Computed values

transition-state theory on r²SCAN+rVV10 (no better than guessing on published processes) gives the initial uptake of trimethylindium after the inhibitor (dimethylamino)trimethylsilane (100 Pa; a layer with a one-molecule gap in each cell wherever it stays) on bare TiN(100) versus amorphous SiO2 with 4.1 OH per nm² (precursor at 10 Pa) (remark: this method missed its lab check on sticking probabilities; first steps on ideal surfaces, not a film's selectivity; one patch of a glass that a learned potential made; the limits are for a further step that takes 1 s or no time; the slab has a lower form; this approach missed its lab check on selectivity; uptake on SiO2 may be too high) a lower limit of lg(r_TiN(100)/r_SiO2) at 150 °C of 1.3, a lower limit of lg(r_TiN(100)/r_SiO2) at 250 °C of -1.3, an upper estimate of the log10 relative uptake rate, TiN (100) versus SiO2, at 150 °C of 5.5 and an upper estimate of the log10 relative uptake rate, TiN (100) versus SiO2, at 250 °C of 5.6.